Crystal & Space group & Functional & Remark & ΔE_f [eV/atom] \\
\hline
orthorhombic SnCs₂Br₃I₃ & Fmm2, no. 42 & PBE & doubtful: it includes the strain energy of another functional's geometry & -1.2 \\
tetragonal TiZrSr₂O₆ & P4/mmm, no. 123 & r²SCAN+rVV10 & - & -3.6 \\
orthorhombic Co₂FeC & Pnma, no. 62 & PBE & - & 0.1 \\
orthorhombic VFeCuO₄ & C222₁, no. 20 & PBE+U & - & -1.7 \\